First-principles data

The (001) surface plane of BaPd2S4 (No. 11) (terminated by half a plane of Ba2S2 over S) was studied in r2SCAN, where its scalar surface stress ½ Tr f (positive if tensile) equals 0.0 N/m. The (010) surface of Sc2ZrO (Cmmm) (ending in Sc over ZrO) was studied in r2SCAN, where its work function Φ equals 3.41 eV. Within r2SCAN+rVV10, PdGeBi (No. 12) is found to have a first-neighbor distance r(Pd–Ge) of 2.50 Å and a first-neighbor distance r(Pd–Bi) of 2.86 Å. Within r2SCAN, the (100) surface of YRhGe (Pnma) (ending in half a plane of Y over Rh) is found to have a work function Φ of 3.59 eV. Al on Ge's site in β-GeSe2 (P21/c) (site 4e at 0.33 0.69 0.23) was studied in DD-RSH-CAM, where its (1-/1+) CTL above the VBM equals 0.84 eV and its (1-/1+) CTL below the CBM equals 2.41 eV. A vacant K site in K2CdO2 (No. 60) was studied in r2SCAN with HSE06 band edges (remark: further charges may be stable), where its (1-/0) CTL above the VBM equals 1.04 eV and its (1-/0) CTL below the CBM equals 1.69 eV. Mg and Sr on each other's sites in SrMgGe (Pnma) (charge: 0) was studied in r2SCAN, where its site-exchange energy for two neighboring atoms equals 1.61 eV. A Ta-on-Hf substitution complexed with a La-on-Zr substitution in HfZrO4 (No. 7) (an ordered alloy) was studied in PBE0 (remark: the host may rearrange around La_Zr–Ta_Hf(+2); the host may rearrange around La_Zr(+1)), where its binding energy (> 0 is attractive) for La_Zr^• + Ta_Hf^• ⇌ (La_Zr–Ta_Hf)^•• equals 0.05 eV. A Li-on-Ca substitution in CaZn(CO3)2 (No. 148) was studied in r2SCAN with HSE06 band edges (remark: further charges may be stable), where its ZPL (e⁻ capture at q = 0) equals 4.71 eV, its structural relaxation energy after a defect of charge 0 captures an electron equals 1.41 eV, its average vibrational quantum for electron capture by a centre of charge 0 equals 85 meV, its Huang–Rhys factor S (lower bound, electron capture, q = 0) equals 16.6, its configuration-coordinate crossing-point barrier for electron capture by the 0 charge state equals 1.93 eV and its luminescence band maximum for radiative capture of an electron by the defect with charge 0 equals 3.30 eV. Within HSE06, the (100) surface plane of ZnBeSe2 (No. 26) (terminated by BeSe over ZnSe, from the bulk band edges) is found to have an ionization potential of 6.32 eV. A Ni-on-Zr substitution in monoclinic ZrO2 was studied in r2SCAN with HSE06 band edges, where its (0/2+) CTL above the VBM equals 0.90 eV, its (0/2+) CTL below the CBM equals 4.31 eV, its (1-/0) CTL above the VBM equals 1.52 eV, its (1-/0) CTL below the CBM equals 3.68 eV, its (2-/1-) CTL above the VBM equals 1.88 eV and its (2-/1-) CTL below the CBM equals 3.33 eV. H at an interstitial site in MoN2 (No. 194) (in the growth that favours it most) was studied in r2SCAN with HSE06 band edges, where its formation energy (charge +1, Fermi level at VBM) equals 2.28 eV, its formation energy (charge 0, Fermi level at VBM) equals 3.80 eV and its formation energy (charge -1, Fermi level at VBM) equals 5.88 eV. Within r2SCAN, the (310) surface of HgCd4O5 (I4/m) (ending in HgCd4O5 over HgCd4O5) is found to have a surface relaxation Δz of the outer Cd atoms (relative to the slab center, outward positive) of 0.00 Å and a surface relaxation Δz of the outer Hg atoms (relative to the slab center, outward positive) of 0.18 Å. Within DD-RSH-CAM, a F-on-S substitution in 3R-MoS2 (site 3a at 0 0 0.42) is found to have a spectral width of the emission at T = 300 K (e⁻ capture, initial q = +1) of 0.30 eV. Within HSE06, F migration by the interstitial mechanism in GaP (F-43m) (zinc-blende, charge -1) is found to have an Em (3D) of 1.09 eV. A La-on-Hg substitution in Rb2Hg2SnTe4 (No. 12) was studied in HSE06, where its (0/1+) CTL above the VBM equals 0.75 eV and its (0/1+) CTL below the CBM equals 0.00 eV. CoMn4O8 (No. 12) was studied in r2SCAN, where its first-neighbor distance r(Mn–O) equals 1.90 Å and its first-neighbor distance r(Co–O) equals 1.91 Å. Within r2SCAN with HSE06 band edges, a Sb-on-Sn substitution in Li2ZnSnSe4 (No. 7) (in the growth that favours it most) is found to have a formation energy (charge +1, Fermi level at VBM) of -0.71 eV, a formation energy (charge 0, Fermi level at VBM) of 0.60 eV and a formation energy (charge -1, Fermi level at VBM) of 2.46 eV. Se on S's site in Sr4Se3S (P4/mmm) (in the growth that favours it most) was studied in r2SCAN+rVV10 with HSE06 band edges, where its formation energy (charge 0, Fermi level at VBM) equals -0.09 eV. The (110) surface plane of AgZn2GaSe4 (No. 121) (terminated by AgGaSe2 over Se and, on the other side, terminated by Se over 2 Zn) was studied in r2SCAN, where its surface energy averaged over both terminations equals 0.38 J m⁻² and its average isotropic surface stress (positive = tensile) equals 0.5 N/m. The (001) surface of YRhPtSi2 (P4/nmm) (ending in Pt over 2 Si) was studied in r2SCAN, where its work function Φ equals 4.93 eV. The (100) surface plane of VF3 (No. 15) (terminated by half a plane of F over F and V, from the bulk band edges) was studied in HSE06, where its ionization potential equals 8.31 eV. S migration by the interstitial mechanism in HfO2 (monoclinic, charge +2) was studied in r2SCAN (remark: this method missed its lab check), where its energy barrier for diffusion within the (1 0 0) plane equals 2.49 eV. A dilute solid solution of silicon in WC-type MoN (No. 187) was studied in r2SCAN (remark: it replaces N; with a chemical potential of -1.09 eV for the replaced atom), where its heat of solution with respect to the pure elemental solute equals 1.14 eV. A vacant As site in Ga27As26N (No. 1) (site 1a at 0.87 0.5 0.22, in the growth that favours it most) was studied in r2SCAN with HSE06 band edges, where its energy of defect formation with the Fermi level at the gap centre equals 2.50 eV. The (101) surface plane of chiolite Na5Al3F14 (terminated by F over F, F, Na, NaAl, Na, F, F, F, F, F and F, from the bulk band edges) was studied in r2SCAN, where its CBM depth below vacuum equals 1.57 eV. Sr2IrAl (No. 160) was studied in r2SCAN+rVV10, where its atomic volume equals 32.6 Å3/atom. Al on Sn's site in Tb3CuSnS7 (P63) (in the growth that favours it most) was studied in r2SCAN with HSE06 band edges (remark: further charges may be stable), where its formation energy (charge +1, Fermi level at VBM) equals 1.89 eV, its formation energy (charge 0, Fermi level at VBM) equals 0.93 eV and its formation energy (charge -1, Fermi level at VBM) equals 1.36 eV. A vacant Te site in stannite Cu2HgSnTe4 (in the growth that favours it most) was studied in r2SCAN+rVV10 with HSE06 band edges (remark: further charges may be stable), where its energy of defect formation with the Fermi level at the gap centre equals 1.33 eV. Within r2SCAN, the (11-1) surface plane of CaNb2O(P4O13)(P2O7) (No. 12) (terminated by half a plane of O over Ca) is found to have a height of occupied surface states above the valence-band maximum (VBM) of 1.35 eV and a scalar surface stress ½ Tr f (positive if tensile) of 1.6 N/m. Sm2Cr2C3 (No. 12) was studied in r2SCAN, where its first-neighbor distance r(Cr–C) equals 1.88 Å and its first-neighbor distance r(Sm–C) equals 2.53 Å. Within r2SCAN, the (100) surface plane of CaFe2O4-type BaGd2O4 (terminated by half a plane of Ba over O) is found to have an atom-projected moment m of the Gd atoms closest to the surface of 6.82 μB.